Calculated properties

At the r²SCAN+rVV10 level, triclinic Tl2HgGeCl6 (P-1) shows a field gradient Vzz (Tl) of -5.45 ×10²¹ V/m², a field gradient's asymmetry (Tl) of 0.11, a field gradient Vzz (Ge) of 0.23 ×10²¹ V/m², a field gradient's asymmetry (Ge) of 0.49, a quadrupole coupling size (Ge) of 1.08 MHz and a highest NQR line (Ge) of 0.177 MHz.